Calculated properties

With r2SCAN, we obtain for SrHgO$_2$ (strontium mercury oxide) (R-3m, No. 166) a calculated E$_{gap}$ of 2.85 eV.